Relaxed structures from a DFT study of interstitial Cu near the interface of SiO2 on Si3N4

They can include metastable forms and reference structures, such as a clean host or a free molecule. Learned potentials proposed many of the starting structures, and made any amorphous part.

A periodic cell (CuH11N81O75Si97, net moment 1 μB), relaxed in HSE06:
265
Lattice="11.3 0 0 0 11.3 0 0.0291 0.0511 25.4063" pbc="T T T"
Si 1.075 8.018 0.021
O 8.453 8.822 -0.001
O 6.367 10.191 0.167
O 9.077 5.876 0.337
Si 6.906 8.662 0.264
Si 3.229 9.787 0.309
N 1.912 6.614 0.395
O 10.48 10.596 0.395
N 10.75 7.894 0.459
Si 9.579 2.143 0.696
O 5.028 5.983 0.751
N 4.246 8.452 0.815
O 11.069 2.825 0.885
N 1.697 9.345 0.916
Si 1.148 1.822 0.956
Si 6.115 4.826 1.04
Si 3.43 3.867 1.144
N 3.801 11.187 1.097
O 2.534 2.525 1.349
N 8.316 3.072 1.292
Si 5.528 10.939 1.292
Si 10.039 6.633 1.4
N 6.259 1.079 1.616
N 5.045 3.541 1.61
N 6.651 8.002 1.848
N 9.233 0.84 1.899
N 11.257 5.494 1.931
Si 1.59 6.166 1.959
Si 10.609 11.106 1.957
Si 7.753 1.61 2.125
N 0.675 0.864 2.262
N 2.725 4.923 2.285
N 7.117 5.297 2.384
Si 5.062 8.468 2.388
Si 1.334 9.217 2.602
Si 5.479 2.223 2.664
Si 8.041 3.915 2.776
N 5.229 10.105 2.82
Si 7.407 6.927 2.94
N 9.171 7.086 2.885
N 11 9.751 2.908
Si 3.77 11.055 2.884
H 10.305 9.018 2.986
N 1.502 7.555 3.086
N 7.03 2.613 3.399
Si 11.014 4.606 3.41
H 3.606 6.981 3.481
N 2.413 10.204 3.531
N 4.275 1.328 3.591
N 0.916 3.416 3.696
N 9.512 3.851 3.7
N 4.429 7.522 3.689
Si 0.725 1.697 3.84
Si 2.422 4.237 3.812
H 9.736 1.853 4.098
N 10.484 1.295 4.474
Si 9.674 6.693 4.521
N 11.185 5.978 4.596
N 6.845 7.362 4.573
N 2.446 5.666 4.695
Si 1.363 6.909 4.717
N 1.971 1.147 4.924
N 3.448 3.529 4.987
Si 3.535 1.87 5.104
N 8.455 5.535 5.098
Si 1.912 10.722 5.116
H 7.397 2.487 5.198
Si 5.261 7.205 5.155
Si 9.055 4.001 5.431
N 0.345 10.408 5.681
Si 10.301 0.3 5.79
N 9.288 7.755 5.836
N 8.072 2.703 5.941
Si 3.32 4.989 5.944
Si 7.805 6.828 5.912
N 4.88 5.662 6.01
N 1.876 7.677 6.208
N 3.085 10.13 6.249
H 10.902 4.941 6.338
N 8.939 10.665 6.27
H 5.565 10.658 6.421
N 10.205 4.266 6.626
N 5.083 8.265 6.553
N 4.196 1.524 6.675
Si 3.373 8.509 6.797
Si 9.312 9.065 6.884
Si 4.295 11.121 6.972
N 10.741 0.833 7.332
N 2.291 5.156 7.355
Si 5.806 5.258 7.42
N 7.02 6.536 7.385
Si 0.366 10.623 7.388
Si 7.487 2.474 7.537
N 6.08 3.53 7.638
Si 1.848 6.779 7.74
N 7.712 9.141 7.727
Si 7.997 10.876 7.745
Si 6.346 8.117 7.846
N 6.814 0.855 7.91
N 10.772 9.264 7.948
N 1.646 0.193 8.142
Si 4.696 2.535 8.082
Si 10.274 3.775 8.227
N 0.608 3.141 8.264
N 3.185 7.674 8.323
Si 0.551 1.479 8.416
N 8.946 2.698 8.492
Si 1.977 4.052 8.621
N 4.23 10.834 8.698
N 4.922 5.528 8.84
N 3.285 3.076 8.875
N 0.602 6.938 8.937
Si 5.68 0.358 9.232
N 8.892 11.143 9.185
Si 0.253 8.588 9.3
Si 4.319 6.999 9.438
Si 2.607 10.955 9.433
N 5.641 8.128 9.459
Si 9.425 1.44 9.572
N 10.239 4.846 9.568
H 5.295 4.967 9.596
N 5.111 1.847 9.702
N 1.704 9.534 9.862
N 11.104 1.254 9.97
H 9.386 4.824 10.106
N 1.726 4.821 10.152
Si 0.262 5.726 10.195
N 6.484 10.633 10.291
Si 3.578 2.282 10.411
N 2.422 0.98 10.662
Si 8.069 11.164 10.677
Si 5.893 9.12 10.84
N 10.918 8.664 10.892
N 8.46 1.561 10.969
N 3.884 6.472 11.029
H 8.813 7.021 11.036
Si 2.941 5.006 11.345
Si 0.663 0.844 11.373
Si 1.188 9.195 11.462
N 3.673 3.457 11.71
N 11.183 6.236 11.834
Si 9.984 7.52 11.77
O 7.075 8.731 11.918
N 4.497 9.144 11.906
N 8.721 10.749 12.235
Si 3.783 7.614 12.316
N 0.965 10.661 12.27
N 2.056 7.997 12.391
Si 9.094 1.162 12.487
N 10.803 1.577 12.595
O 2.245 5.401 12.772
Si 1.168 6.602 12.93
O 5.596 4.71 12.964
Si 7.46 9.92 13.006
N 6.108 11.039 13.025
Si 4.513 3.508 13.267
N 9.608 8.14 13.323
Si 4.636 10.215 13.304
H 10.188 8.944 13.538
O 3.291 11.098 13.494
O 8.034 1.641 13.646
O 5.394 2.21 13.592
N 4.662 7.032 13.759
Si 1.733 10.732 13.786
Si 6.513 1.128 13.944
Si 6.007 5.936 13.938
O 7.453 6.725 13.908
Si 0.117 1.855 14.145
O 1.126 3.101 14.267
O 0.85 6.88 14.507
Si 8.411 7.917 14.531
O 0.988 0.573 14.608
O 3.572 3.697 14.618
O 1.535 9.417 14.669
N 7.575 9.423 14.658
N 4.86 9.526 14.889
O 10.218 2.028 15.189
Si 4.527 7.902 15.249
O 6.189 5.143 15.352
O 6.407 0.517 15.457
Si 2.224 3.29 15.459
Si 1.543 8.016 15.458
Si 6.283 10.183 15.635
O 3.059 7.617 15.832
O 9.115 7.732 15.97
O 2.4 1.886 16.303
O 5.636 7.383 16.341
O 1.551 4.388 16.494
Si 6.327 5.951 16.743
Si 10.222 1.95 16.795
O 10.531 5.814 16.897
O 0.837 8.251 16.881
O 8.73 1.543 17.189
O 6.098 9.981 17.246
O 0.074 0.951 17.306
Si 9.299 6.784 17.265
Si 1.681 0.9 17.426
O 10.561 3.364 17.441
Si 0.217 4.648 17.428
O 7.824 6.086 17.355
O 1.976 10.581 17.512
O 5.466 5.116 17.785
Si 1.239 9.245 18.112
O 4.637 2.796 18.508
Si 7.944 1.784 18.566
O 7.241 3.241 18.624
Si 5.801 10.769 18.642
O 6.815 0.688 18.715
O 9.643 7.519 18.681
O 2.232 1.563 18.799
Si 5.773 3.909 18.802
O 11.115 9.678 18.757
O 4.36 0.171 18.865
O 0.584 4.961 18.95
O 2.131 8.393 19.189
Si 3.782 1.641 19.257
Si 9.981 8.85 19.564
O 9.014 1.498 19.733
O 8.569 9.599 19.77
O 6.032 9.8 19.926
O 5.718 4.622 20.239
O 3.802 6.533 20.317
Si 2.476 7.469 20.502
Si 0.724 4.952 20.56
O 3.831 2.08 20.811
Si 7.367 9.817 20.847
O 1.83 3.819 20.862
O 1.243 6.468 20.862
O 10.586 8.763 21.08
Si 4.815 5.582 21.174
Si 8.909 0.978 21.258
O 10.62 4.502 21.307
O 7.617 11.301 21.502
O 10.186 0.066 21.624
Si 3.078 3.225 21.684
O 2.821 8.483 21.73
O 5.801 6.505 22.038
O 7.303 8.665 21.985
O 8.868 2.398 22.053
O 4.007 4.499 22.081
Si 10.822 9.982 22.152
Si 10.039 3.465 22.436
O 1.098 10.317 22.361
O 11.251 2.472 22.84
Si 6.849 7.381 22.885
O 2.607 2.433 22.997
Si 2.173 9.268 22.974
O 8.126 6.435 23.261
O 1.329 5.33 23.533
O 10.127 9.508 23.53
O 9.42 4.268 23.739
Si 1.236 2.509 23.831
O 1.251 8.261 23.842
O 3.735 6.763 23.97
O 3.219 9.89 24.064
Si 8.372 5.329 24.425
N 6.19 7.825 24.404
Si 2.54 5.747 24.454
H 9.459 1.703 24.735
O 1.246 1.22 24.88
Cu 0.382 4.358 24.941
O 3.309 4.426 25.043
O 6.958 4.755 25.006
Si 4.756 7.258 25.13
Si 9.981 9.288 25.114

A periodic cell (CuH11N81O75Si97, charge -1), relaxed in HSE06:
265
Lattice="11.3 0 0 0 11.3 0 0.0291 0.0511 25.4063" pbc="T T T"
O 8.39 9.051 0.058
O 6.155 10.176 0.122
N 1.789 6.482 0.311
Si 6.871 8.701 0.283
Si 3.127 9.618 0.303
O 10.541 10.601 0.346
O 8.976 5.877 0.385
N 10.648 7.863 0.423
Si 9.537 2.168 0.802
O 5.045 6.005 0.823
N 4.203 8.404 0.844
N 1.611 9.226 0.896
Si 2.018 1.053 0.956
Si 3.439 3.847 1.139
Si 6.113 4.815 1.058
N 3.492 11.168 1.134
N 8.129 2.976 1.265
Si 5.376 10.96 1.251
O 2.792 2.381 1.383
O 10.758 2.991 1.437
Si 9.973 6.619 1.421
N 6.122 1.072 1.565
N 5.047 3.571 1.668
N 9.175 0.765 1.877
N 11.204 5.481 1.93
Si 1.547 6.112 1.939
N 6.643 8.014 1.867
Si 10.635 11.099 1.909
Si 7.661 1.513 2.1
N 0.816 0.753 2.17
N 2.63 4.838 2.263
N 7.111 5.263 2.406
Si 5.043 8.421 2.392
Si 1.277 9.132 2.6
Si 5.412 2.211 2.677
Si 10.888 3.978 2.736
N 5.127 10.097 2.732
Si 7.942 3.822 2.779
Si 7.417 6.898 2.949
N 9.162 7.104 2.898
N 10.967 9.723 2.87
N 1.532 7.499 3.047
H 10.241 9.025 2.994
Si 3.709 10.988 3.011
N 6.961 2.5 3.421
H 3.497 7.139 3.534
N 4.243 1.267 3.623
N 0.88 3.295 3.635
N 9.448 3.74 3.628
N 2.375 10.093 3.578
N 4.407 7.535 3.713
Si 0.789 1.58 3.762
Si 2.306 4.221 3.822
H 9.8 1.802 4.058
N 10.521 1.154 4.347
Si 9.74 6.725 4.542
N 6.814 7.294 4.552
N 2.449 5.661 4.674
Si 1.382 6.936 4.748
N 1.975 1.069 4.925
N 11.226 6.238 4.876
N 3.362 3.498 4.983
Si 3.502 1.85 5.131
N 8.517 5.523 5.071
H 7.448 2.462 5.177
Si 5.252 7.172 5.162
Si 1.911 10.652 5.162
Si 9.13 3.99 5.359
N 0.341 10.348 5.697
Si 10.32 0.27 5.752
N 9.175 7.815 5.806
N 8.123 2.703 5.912
Si 3.309 4.977 5.919
Si 7.807 6.788 5.875
N 4.878 5.636 6.01
H 10.919 4.989 6.208
N 2.025 7.697 6.21
N 3.139 10.136 6.262
N 8.944 10.68 6.278
H 5.603 10.671 6.437
N 10.303 4.229 6.533
N 5.139 8.257 6.558
N 4.209 1.533 6.684
Si 3.45 8.518 6.829
Si 9.286 9.065 6.883
Si 4.33 11.136 6.981
N 10.772 0.852 7.28
N 2.33 5.17 7.361
Si 5.82 5.254 7.416
N 7.039 6.519 7.369
Si 0.352 10.619 7.396
Si 7.528 2.491 7.506
N 6.111 3.53 7.624
Si 1.912 6.8 7.731
Si 6.393 8.107 7.847
N 7.728 9.168 7.774
Si 8.019 10.897 7.756
N 6.837 0.877 7.913
N 10.756 9.269 7.961
N 1.651 0.184 8.133
Si 4.729 2.545 8.086
Si 10.326 3.798 8.147
N 0.651 3.144 8.246
Si 0.57 1.487 8.386
N 3.246 7.685 8.359
N 8.987 2.73 8.462
Si 2.01 4.062 8.611
N 4.256 10.848 8.706
N 3.317 3.086 8.878
N 4.961 5.518 8.854
N 0.657 6.961 8.927
Si 5.71 0.373 9.239
N 8.921 11.187 9.186
Si 0.268 8.595 9.29
Si 2.623 10.962 9.423
N 10.279 4.878 9.494
Si 4.369 6.992 9.455
N 5.699 8.113 9.471
Si 9.448 1.489 9.566
H 5.347 4.956 9.602
N 5.138 1.859 9.712
N 1.718 9.544 9.854
N 11.127 1.277 9.951
H 9.41 4.86 10.005
N 1.749 4.827 10.146
Si 0.292 5.743 10.164
N 6.52 10.648 10.296
Si 3.597 2.287 10.408
N 2.44 0.986 10.651
Si 8.103 11.2 10.677
Si 5.95 9.12 10.835
N 10.935 8.669 10.887
N 8.488 1.601 10.967
N 3.92 6.46 11.043
H 8.831 7.021 11.028
Si 2.957 5.006 11.344
Si 0.684 0.861 11.355
Si 1.204 9.204 11.45
N 3.669 3.45 11.72
N 11.205 6.242 11.814
Si 10.002 7.522 11.76
O 7.139 8.755 11.917
N 4.557 9.124 11.904
N 8.759 10.791 12.241
Si 3.811 7.613 12.314
N 0.981 10.672 12.255
N 2.083 8.008 12.378
Si 9.119 1.206 12.488
N 10.84 1.604 12.587
O 2.255 5.406 12.77
Si 1.187 6.615 12.917
O 5.573 4.699 12.988
Si 7.511 9.942 13.011
N 6.149 11.049 13.024
Si 4.486 3.498 13.287
N 9.617 8.133 13.318
Si 4.694 10.2 13.292
O 3.349 11.076 13.439
O 8.029 1.697 13.62
O 5.373 2.204 13.621
H 10.219 8.915 13.555
Si 1.792 10.743 13.746
N 4.669 7.034 13.772
Si 6.527 1.146 13.941
Si 6.007 5.932 13.945
O 7.45 6.729 13.896
Si 0.135 1.834 14.154
O 0.993 3.171 14.419
O 1.155 0.652 14.548
O 0.867 6.911 14.493
Si 8.415 7.912 14.525
O 3.514 3.679 14.618
O 1.552 9.45 14.654
N 7.606 9.433 14.664
N 4.898 9.53 14.888
O 10.196 1.723 15.162
Si 4.545 7.911 15.257
O 6.208 5.142 15.354
Si 1.556 8.05 15.448
O 6.443 0.529 15.455
Si 2.188 3.328 15.527
Si 6.309 10.198 15.647
O 3.069 7.651 15.832
O 9.109 7.709 15.964
O 2.385 1.936 16.38
O 5.643 7.375 16.354
O 1.6 4.458 16.573
Si 10.214 1.899 16.761
Si 6.331 5.938 16.754
O 0.845 8.298 16.865
O 10.577 5.881 16.972
O 10.522 3.411 17.126
O 8.738 1.527 17.228
Si 9.295 6.795 17.286
O 6.094 10.011 17.259
O 0.084 1.005 17.406
Si 0.202 4.639 17.44
O 7.827 6.076 17.369
Si 1.693 0.937 17.505
O 1.98 10.615 17.535
O 5.455 5.08 17.764
Si 1.257 9.264 18.119
Si 7.952 1.795 18.6
O 7.247 3.249 18.618
O 6.826 0.696 18.747
O 4.638 2.813 18.656
O 9.597 7.557 18.691
Si 5.804 10.785 18.673
Si 5.789 3.928 18.839
O 11.131 9.674 18.775
O 4.372 0.188 18.931
O 2.246 1.563 18.885
O 0.436 4.72 19.007
O 2.175 8.407 19.164
Si 3.782 1.643 19.389
Si 9.981 8.865 19.58
O 9.011 1.543 19.778
O 8.583 9.638 19.795
O 6.05 9.803 19.945
O 5.818 4.721 20.229
O 3.797 6.502 20.32
Si 2.463 7.431 20.465
Si 0.735 4.887 20.607
O 1.187 6.459 20.667
O 1.914 3.816 20.831
Si 7.38 9.84 20.875
O 3.803 2.025 20.951
O 10.58 8.748 21.091
Si 4.843 5.591 21.185
Si 8.929 0.995 21.298
O 10.666 4.455 21.412
O 7.626 11.322 21.532
O 10.197 0.053 21.61
O 2.779 8.428 21.718
Si 3.074 3.244 21.793
O 5.787 6.563 22.049
O 7.315 8.694 22.018
O 8.92 2.375 22.138
O 4.13 4.451 22.076
Si 10.81 9.972 22.159
O 1.087 10.287 22.369
Si 10.097 3.437 22.563
Si 6.852 7.4 22.904
O 11.285 2.453 23.013
Si 2.126 9.199 22.959
O 2.581 2.554 23.136
O 1.639 5.355 23.134
O 8.119 6.446 23.279
O 10.074 9.499 23.518
O 9.375 4.261 23.789
O 1.168 8.217 23.808
O 3.753 6.772 24.01
Si 1.236 2.65 24.081
O 3.174 9.8 24.079
Si 2.555 5.663 24.338
Si 8.339 5.323 24.439
N 6.205 7.823 24.438
H 9.787 1.801 24.836
O 1.462 1.14 24.888
O 3.419 4.437 25.046
O 6.907 4.763 24.999
Si 9.948 9.314 25.109
Si 4.772 7.222 25.15
Cu 0.557 4.351 25.367
Si 1 7.954 25.376

A periodic cell (CuH11N81O75Si97, charge -1), relaxed in HSE06:
265
Lattice="11.3 0 0 0 11.3 0 0.0291 0.0511 25.4063" pbc="T T T"
Si 1.147 8.045 0.007
O 8.473 8.77 0.044
Si 2.674 10.576 0.099
O 6.431 10.2 0.199
O 9.074 5.872 0.331
N 1.902 6.581 0.344
Si 6.906 8.653 0.327
O 10.958 2.11 0.369
Cu 0.349 4.203 0.381
N 10.805 7.869 0.45
O 10.49 10.566 0.434
Si 9.396 1.763 0.546
O 5.048 5.956 0.748
Si 1.16 1.578 0.85
N 4.284 8.431 0.911
N 1.708 9.382 0.899
Si 6.098 4.796 1.04
Si 3.404 3.79 1.126
N 3.806 11.265 1.151
O 2.441 2.488 1.284
N 8.388 2.904 1.297
Si 5.48 10.859 1.29
Si 10.049 6.622 1.375
N 5.024 3.493 1.614
N 6.226 1.012 1.659
N 9.119 0.613 1.948
N 11.265 5.429 1.912
Si 1.628 6.134 1.923
N 6.702 7.995 1.92
Si 10.588 11.049 2.023
Si 7.721 1.5 2.192
N 0.633 0.856 2.316
N 2.736 4.878 2.274
N 7.155 5.23 2.368
Si 5.05 8.44 2.391
Si 1.373 9.2 2.579
Si 5.466 2.179 2.666
Si 8.075 3.826 2.713
Si 7.429 6.872 2.944
N 9.204 7.032 2.892
N 11.029 9.69 2.944
N 5.223 10.085 2.858
Si 3.786 11.03 2.907
N 1.52 7.52 3.038
H 10.347 8.943 2.988
N 7.029 2.581 3.404
Si 11.021 4.587 3.434
H 3.664 6.911 3.502
N 2.412 10.188 3.547
N 4.266 1.314 3.631
N 0.923 3.405 3.71
N 9.52 3.828 3.692
N 4.435 7.509 3.739
Si 0.719 1.686 3.847
Si 2.435 4.217 3.811
H 9.713 1.789 4.071
N 10.475 1.3 4.504
Si 9.693 6.673 4.531
N 11.211 5.968 4.588
N 6.87 7.299 4.597
N 2.468 5.652 4.685
Si 1.391 6.898 4.681
N 1.956 1.14 4.955
N 3.442 3.515 5.01
Si 3.526 1.855 5.12
N 8.505 5.511 5.139
Si 1.906 10.713 5.116
H 7.378 2.481 5.195
Si 5.284 7.181 5.168
Si 9.064 3.958 5.413
N 0.341 10.4 5.699
Si 10.299 0.293 5.805
N 8.055 2.687 5.942
Si 3.323 4.978 5.947
Si 7.828 6.794 5.934
N 9.304 7.742 5.851
N 4.883 5.646 6.039
N 1.888 7.666 6.188
H 10.959 4.835 6.3
N 3.083 10.122 6.261
N 8.938 10.656 6.287
H 5.563 10.647 6.446
N 10.246 4.178 6.593
N 5.101 8.249 6.569
N 4.19 1.514 6.7
Si 3.386 8.497 6.781
Si 9.317 9.055 6.89
Si 4.289 11.112 6.985
N 10.738 0.825 7.35
N 2.281 5.152 7.356
Si 5.809 5.246 7.439
N 7.033 6.517 7.412
Si 0.37 10.619 7.398
Si 7.483 2.463 7.539
N 6.081 3.519 7.661
Si 1.844 6.779 7.725
N 7.722 9.127 7.747
Si 7.997 10.863 7.757
N 6.814 0.844 7.926
Si 6.354 8.102 7.854
N 10.775 9.263 7.962
Si 4.692 2.527 8.091
N 1.647 0.187 8.159
Si 10.281 3.756 8.212
N 0.614 3.13 8.288
N 3.181 7.672 8.315
Si 0.551 1.47 8.428
N 8.942 2.692 8.496
Si 1.977 4.051 8.625
N 4.227 10.827 8.716
N 3.288 3.081 8.887
N 4.92 5.523 8.857
N 0.608 6.942 8.94
Si 5.677 0.354 9.24
N 8.89 11.137 9.199
Si 0.259 8.588 9.307
Si 4.31 7 9.434
Si 2.61 10.951 9.445
N 10.239 4.845 9.543
N 5.637 8.123 9.468
Si 9.421 1.437 9.578
H 5.291 4.972 9.62
N 5.106 1.84 9.716
N 1.707 9.531 9.879
N 11.098 1.249 9.982
H 9.357 4.888 10.028
N 1.716 4.818 10.158
Si 0.255 5.726 10.187
N 6.479 10.63 10.303
Si 3.575 2.283 10.417
N 2.418 0.981 10.676
Si 8.063 11.162 10.684
Si 5.879 9.12 10.843
N 10.916 8.668 10.899
N 8.454 1.558 10.979
N 3.866 6.479 11.028
H 8.805 7.035 11.037
Si 2.93 5.01 11.346
Si 0.66 0.845 11.38
Si 1.182 9.199 11.472
N 3.671 3.465 11.712
N 11.171 6.237 11.83
Si 9.978 7.526 11.772
O 7.053 8.732 11.932
N 4.478 9.152 11.908
N 8.707 10.745 12.246
Si 3.769 7.619 12.313
N 0.956 10.664 12.282
N 2.045 8 12.402
Si 9.088 1.157 12.495
N 10.792 1.575 12.603
O 2.234 5.406 12.775
O 5.607 4.723 12.934
Si 1.154 6.604 12.931
Si 7.437 9.927 13.012
N 6.088 11.047 13.031
Si 4.526 3.522 13.255
N 9.602 8.148 13.327
Si 4.616 10.22 13.307
H 10.179 8.956 13.535
O 3.275 11.11 13.513
O 5.408 2.228 13.589
O 8.037 1.626 13.67
N 4.655 7.032 13.75
Si 1.715 10.738 13.801
Si 6.009 5.946 13.914
O 7.45 6.74 13.886
Si 6.507 1.13 13.953
Si 0.126 1.872 14.139
O 1.192 3.073 14.193
O 0.829 6.885 14.508
Si 8.397 7.929 14.527
O 0.949 0.565 14.627
O 3.599 3.723 14.615
O 1.526 9.418 14.676
N 7.553 9.431 14.665
N 4.84 9.52 14.887
O 10.261 2.152 15.197
Si 4.513 7.893 15.242
O 6.204 5.143 15.317
Si 2.238 3.3 15.425
O 6.38 0.518 15.465
Si 1.529 8.017 15.462
Si 6.252 10.184 15.646
O 3.044 7.603 15.821
O 9.082 7.741 15.971
O 2.405 1.908 16.289
O 5.617 7.364 16.333
O 1.52 4.402 16.419
Si 6.31 5.928 16.723
Si 10.237 2.005 16.801
O 10.492 5.812 16.858
O 0.835 8.263 16.889
O 8.733 1.593 17.141
O 0.073 0.978 17.288
Si 9.27 6.784 17.259
O 6.035 9.983 17.253
Si 1.681 0.929 17.421
Si 0.223 4.686 17.398
O 7.798 6.078 17.351
O 10.589 3.387 17.512
O 1.961 10.609 17.502
O 5.439 5.049 17.718
Si 1.236 9.271 18.116
Si 7.95 1.786 18.532
O 6.81 0.699 18.643
O 7.249 3.241 18.617
O 4.633 2.833 18.682
O 9.617 7.525 18.666
Si 5.775 10.795 18.65
O 2.221 1.596 18.792
Si 5.8 3.938 18.826
O 11.108 9.67 18.774
O 4.345 0.207 18.909
O 0.665 5.084 18.872
O 2.177 8.459 19.172
Si 3.741 1.656 19.349
Si 9.949 8.852 19.564
O 9.039 1.468 19.668
O 8.543 9.619 19.75
O 6.024 9.848 19.941
O 5.859 4.782 20.186
O 3.845 6.589 20.266
Si 0.749 5.047 20.491
Si 2.533 7.531 20.482
O 1.851 3.909 20.799
O 1.276 6.557 20.823
O 3.697 2.024 20.918
Si 7.365 9.873 20.857
Si 4.878 5.659 21.132
O 10.507 8.741 21.089
Si 8.959 1.013 21.219
O 10.59 4.671 21.172
O 7.633 0.076 21.465
O 10.189 0.062 21.622
Si 3.047 3.296 21.716
O 2.896 8.531 21.715
O 9 2.45 21.956
O 4.103 4.511 21.96
O 5.801 6.609 22.026
O 7.295 8.757 22.019
Si 10.793 9.961 22.152
O 1.071 10.272 22.263
Si 10.031 3.65 22.357
O 0.061 2.967 22.891
Si 6.828 7.467 22.925
Si 2.189 9.317 22.932
O 2.526 2.758 23.128
O 1.669 5.206 23.303
O 8.105 6.528 23.286
O 9.28 4.351 23.612
O 10.145 9.508 23.557
Si 1.266 3.603 23.809
O 1.323 8.27 23.82
O 3.793 6.815 23.996
O 3.135 10.098 23.995
Si 8.329 5.376 24.412
N 6.193 7.855 24.446
Si 2.654 5.767 24.453
H 8.876 1.341 24.68
O 3.395 4.438 25.047
O 6.967 4.72 25.021
Si 9.988 9.26 25.145
O 1.671 0.567 25.157
Si 4.758 7.331 25.227
